At the DFT (r2SCAN) level, HfZr4C4 in No. 194 shows an energy of formation of -0.84 eV/atom.
At the r²SCAN+rVV10 level, GaMoTe2 in No. 58 shows a net moment of 0.00 μB/atom.
At the r²SCAN+rVV10 level, NiMo3Te3 in No. 11 shows a largest atomic moment of 0.70 μB, a magnetisation of 0.00 T and a size of the spin polarisation at Fermi level of 0.00 %.
According to DFT (r2SCAN), WFeC in No. 62 has an energy of formation of 0.22 eV/atom.